| Compound | Symmetry | System | Functional | Remark | Result | experiment |
|---|---|---|---|---|---|---|
| MgZnBr4 | P2/m | - | PBE | - | calculated minimum direct energy gap 3.410 eV | - |
| rhombohedral boron nitride | - | freestanding sheet, number of layers: 2 | LDA | - | cleavage energy Ecl 0.2 J/m2 | - |
| silicon dioxide | #46 | neutral O-site vacancy (V_O) (site 3 of 3), cell size N_atoms = 36 | HSE06@PBE | - | calculated width of the largest electronic gap close to EF 6.588 eV; calculated energy gap between occupied and unoccupied states 6.588 eV | undoped SiO2 (phase not stated): band gap = 8.95 eV |
| HfZrCN | R3m | B substituting for N (next to 6 Hf), 1 in 8 | PBEsol | - | D(E) averaged from about 0.4 eV below to about 0.4 eV above EF 0.222 states/eV per atom | - |
| SnPt3S2Se6 | P3m1 | As substituting for Se (site 6 of 6), 1 in 24 | r²SCAN+D3(BJ) | - | substitution energy 0.5 eV | - |
| InAlAsSb | #156 | (11-20) face, slab thickness = 4.3 Å | PBE | - | IP 5.1 eV | - |
| Tl6TaNbSe8 | #215 | - | r²SCAN | - | electron band mass 1.20 mₑ | - |
| gallium(II) selenide | - | Se-site As (As_Se) in a sheet, 12.5% As doping | PBE | - | out-of-plane distance between the outermost atoms 4.762 angstrom; avg. dopant–NN distance (3 neighbors) 2.439 angstrom; ΔA_atom/A_atom 2.417 % | - |
| Ga2AlNP2 | #8 | - | PBE | without LO-TO splitting | ω_max(Γ) 645 cm⁻¹ | - |
| NbSi3C4 | #160 | (11-20) face, slab thickness = 6.3 Å | PBEsol | - | calculated band gap Eg 0.2 eV | - |
| tungsten dinitride | #194 | (11-20) face, slab thickness = 4.4 Å | SevenNet-0 (machine-learned potential) | - | E_surf 1.5 J/m2 | - |
| cementite-type Pd3P | - | (010) face, slab thickness = 3.7 Å | SevenNet-0 (machine-learned potential) | - | E_surf 1.2 J/m2 | - |
| Ge2SiN4 | #160 | Si-site In (In_Si) (6-fold site), 1 of 4 replaced | LDA | doubtful | M_tot per cell 0.486 Bohr magnetons; maximum atom-resolved spin moment 0.079 Bohr magnetons | - |
| MgGe2Br6 | #164 | neutral Br-site vacancy (V_Br) (site 2 of 3), cell size N_atoms = 36 | rVV10 | - | average nearest-neighbor outward relaxation at the defect site -0.178 angstrom; largest displacement of a host atom 0.260 angstrom | - |
| Ga2ScAlP4 | #24 | - | PBE | doubtful: it includes the strain energy of another functional's geometry | formation energy per atom -0.6 eV atom⁻¹ | - |
| lonsdaleite (carbon) | - | (0001) face, H-capped slab of thickness 8.3 Å | r²SCAN | - | surface energy referenced to the bulk and molecular H2 -1.022 J/m2 | - |